Calculated properties

- a-In–Ga–Zn–O with cation ratio In:Ga:Zn = 1:4:1, Ga atom (bonded to 5 O; 3.58 Å from the defect) at an O vacancy (charge +2; the missing O was bonded to 1 In and 2 Ga; nearest metals Ga at 2.4 Å, In at 2.5 Å, Ga at 2.9 Å, Ga at 2.9 Å and Ga at 3.3 Å): r²SCAN (remark: such values missed their lab check; a learned potential made the glass) C_Q (e²qQ/h) of ⁷¹Ga -23.4 MHz, ηQ 0.12